DFT results

We ran r²SCAN on H at the coincidence interface of Cu(111) with W(110) (one solute atom per 1.11 nm², matched at 10:8 surface cells, rotated by 5.3°, W strained by -0.3% and -2.3%) (remark: not checked against measurements; an idealized interface, with no sites tried inside the W; the conductor would break within itself first) and found that its E$_{seg}$^FS, interstitial solute from bulk Cu to the Cu fracture surface (negative = bound) is -0.76 eV.
We ran r2SCAN+rVV10 on O at the coincidence interface of Cu(111) with two sheets of 2H-MoS2 (one solute atom per 1.04 nm², matched at 19:12 surface cells, rotated by 6.6°, MoS2 strained by -0.2% and -0.2%) (remark: not checked against measurements; an idealized interface, with no sites tried inside the MoS2; includes a transfer of charge that parted faces wouldn't have) and found that its free-surface segregation energy from an interstitial site in bulk Cu (negative if bound), solute on the MoS$_{2}$ fracture surface is -0.58 eV.
We ran r²SCAN on interfacial B in the Cu(111)/TaN(111) coincidence cell (rocksalt TaN terminated by Ta) (one solute atom per 0.72 nm², with TaN strained -2.3% and -2.3% to fit a 13:9 surface-cell match at 13.9° rotation) (remark: not checked against measurements; an idealized interface, with no sites tried inside the TaN; the partner has distorted; the conductor would break within itself first) and found that its free-surface segregation energy from an interstitial site in bulk Cu (negative if bound), solute on the TaN fracture surface is -1.78 eV.